Simulation summary

formula & symmetry & case & theory & result \\
\hline
LaLi2KP2 & P-3m1 & - & PET-OMat-S+D3(BJ) (machine-learned potential) & bulk modulus 40 GPa \\
ZnLiNaO2 & P3m1 & - & DFT-PBEsol & formation energy -1.60 eV per atom \\
SnSr2 & Fm-3m & at p = 4 GPa & PBEsol+SOC & calculated band gap 0.23 eV \\
Hf3S3Se2Te & P3m1 & biaxially strained by +0.75% in the (0001) plane & rVV10 & density of states within about 0.2 eV of the Fermi level 0.205 states/eV per atom; energy relative to the unstrained cell 1.018 meV/atom; mean in-plane stress, positive in tension 0.952 GPa \\
Al7AgCa2 & P-4m2 & - & DFT (r2SCAN) & resistivity from phonons at 300 K (in the basal plane) 10.20 μΩ cm; resistivity from phonons at 300 K (along c) 92.48 μΩ cm; electron-phonon coupling constant λ 0.219; electrons' mean free path at 300 K 16.57 nm \\
PbGe5Si2 & Pmm2 & - & DFT (r2SCAN) & formation energy 0.12 eV per atom \\
wurtzite CdSe & - & biaxially strained by -1.5% in the (11-20) plane & DFT (r2SCAN) & strain normal to the (11-20) plane 1.762 % \\
B3Al2N3P2 & R3m & - & PET-OMat-S (machine-learned potential) & elastic constant C11 297.1 GPa; elastic constant C12 119.8 GPa; elastic constant C13 33.28 GPa; elastic constant C33 221.2 GPa; elastic constant C44 -85.80 GPa \\
GaCu2BS4 & I-4 & - & PET-OMAD-S+D3(BJ) (machine-learned potential) & formation energy -0.58 eV per atom \\
Co7Rh & Fm-3m & - & rSCAN & net magnetic moment 1.76 μB per atom \\
Pt3Ga & R-3m & - & hybrid DFT (HSE06) & density of states within about 0.4 eV of the Fermi level 0.472 states/eV per atom; highest zone-centre vibration of the computed cell 207.4 cm⁻¹ \\
Mg2HgS2Se & R3m & - & DFT-PBEsol & elastic Debye temperature 215.6 K \\